KNaZn2F6 (Fm-3m) / PBE (remark: doubtful: the cell and its end members may not have kept one structure) / energy of mixing from KZnF3 and NaZnF3 in the Pm-3m structure 2.152 meV/atom